DFT results

Crystal & Case & Theory & Remark & Result \\
\hline
Si3N4 (amorphous, 4.3 NH2 + 4.3 NH per nm²) & C atom (in a molecule with no bond to the surface; bonded to 3 H and C) of intact adsorbed acetic acid, coverage 0.86 per nm² & HSE06 ΔSCF on r2SCAN+rVV10 geometries & its lab check passed, but had no case like this; one small patch, and a learned potential made the glass; the surface is metastable, as it has a lower form & C 1s binding energy (referenced to the vacuum level of the adsorbate-free surface, calibrated to one measured line) 289.49 eV \\
Si–O bond cleavage in Si(OH)2F-OSi(OH)3 (a cluster model of SiO2) by H3PO4 in aqueous solution & 4 further explicit waters, etchant at 1 mol/L, associative path & r2SCAN-D4/SMD//B3LYP-D4 & this method missed its lab check & free energy of the pre-reaction complex with respect to the isolated reactants at 25 °C -3.3 kJ mol⁻¹; first transition-state free energy with respect to infinitely separated reactants (silicon–oxygen bond formation and hydrogen transfer, 25 °C) 24.9 kJ mol⁻¹; Gibbs energy change from the separated reactants to the first intermediate (adduct) at 25 °C 14.8 kJ mol⁻¹; G_rel of the 2nd TS (H transfer, 25 °C, reference: reactants at infinite separation) 44.8 kJ mol⁻¹; Gibbs energy ΔG of the 2nd intermediate (addition complex) relative to the infinitely separated reactants at 25 °C 48.5 kJ mol⁻¹; relative Gibbs energy of TS3 (Si-O scission, 25 °C, separated reactants = 0) 49.8 kJ mol⁻¹ \\
polar orthorhombic (Pca21) Hf0.75Zr0.25O2 with Gd on 6.25% of the cation sites and compensating vacancies on 1.56% of the O sites & stress-free, one quasi-random Hf23Zr7Gd2O63 cell & r2SCAN+rVV10 & not checked against measurements & polycrystalline bulk modulus in the Hill approximation 214 GPa; shear modulus G (VRH) 107 GPa \\
α-cristobalite SiO2(101) with 4.9 single silanols per nm² & Sr atom (in C10H15Sr; bonded to 5 C, and to 4 O of the surface) of reacted Sr(C5Me5)2 (split into C10H15Sr (on O) and C10H16 (with H from the slab, with no bond to the surface)), coverage 0.61 per nm² & r2SCAN ΔSCF on r2SCAN+rVV10 geometries & its lab check passed, but had no case like this; its calibration, in a metal, may not carry over; other products may be lower & Sr 3d5/2 binding energy (referenced to the vacuum level of the adsorbate-free surface, calibrated to one measured line) 138.47 eV \\
amorphous 2:3:1 indium-gallium-zinc oxide & O atom (bonded to 1 In, 2 Ga and 1 Zn; 3.07 Å from the defect) at an O vacancy holding two H (charge +2; as one H on metal and a hydroxyl; the missing O was bonded to 1 In and 2 Ga; nearest metals Ga at 1.9 Å, In at 1.9 Å, Ga at 3.1 Å, Ga at 3.2 Å and Ga at 3.6 Å) & LAK on r2SCAN geometries & such values missed their lab check; a learned potential made the glass; includes a lasting rearrangement of the glass & C_Q (e²qQ/h) of ¹⁷O 3.49 MHz \\
H substituted for one Si atom in the top plane of the Si-terminated C49-TiSi2(021) surface & axes a < c < b, H sits at the side of the vacancy, whose formation is included & r2SCAN+rVV10 on rescaled rev-vdW-DF2 geometries & the same calculation in rev-vdW-DF2 missed its lab check on pure metals; the real surface would probably be partly covered by its own adatoms & E_f(H_Si) with μ_H = ½ E(H2, g) and μ_Si from bulk Si -0.08 eV; segregation energy relative to the equivalent site 5.4 Å below the surface (negative if this site is favored) -1.50 eV \\
ferroelectric orthorhombic HfO2 & silicon–silicon defect pair (Si_Hf–Si_Hf), charge -1, spin 1/2, about C1 symmetry, nucleus: Si with 3 O at 1.65 to 1.69 Å, part of the defect and with the most spin & r2SCAN on HSE06 geometries & this charge is never the stable one; the electron may be partly the host's own; the isotropic part lacks core polarization & A_iso(²⁹Si) -1513 MHz; b(²⁹Si) (A∥ = a + 2b) -59.8 MHz \\
the reaction CH3OH* → CH3O* + H* on Rh(211) precovered with 1.7 (Cp) per nm² & 1.78 nm² cell & RPBE//rev-vdW-DF2 & not checked against measurements; the search may have missed a lower arrangement of the layer & surface reaction energy ΔE, each adsorbate in its own cell -0.57 eV \\